HSEsol gives tetragonal YTeBr (P4/nmm) (on the lattice of YTeCl) a calculated smallest direct gap of 1.090 eV.
r2SCAN gives tetragonal ordered Mg₀.₅Cd₀.₂₅Zn₀.₂₅O (P4̄m2) (at 6 GPa) a calculated smallest direct gap of 1.895 eV.
LDA gives delafossite silver aluminate (R3̄m) a calculated smallest direct gap of 2.777 eV.
HSE06 gives tetragonal NaCuC₂ (P4/mmm) (-2% biaxial strain in the (110) plane) a calculated smallest direct gap of 2.023 eV.
r2SCAN predicts that monoclinic CaAuO₂ (C2/m) has a calculated smallest direct gap of 1.707 eV.
r2SCAN predicts that triclinic Pb₂HgSeTe₂ (P1) has a calculated smallest direct gap of 1.001 eV.
WC gives half-Heusler HfRhAs (F-43m) a calculated smallest direct gap of 0.261 eV.
MVS gives NaMgBN2 (I-4m2) (-0.75% uniaxial strain along [001]) a calculated smallest direct gap of 3.506 eV.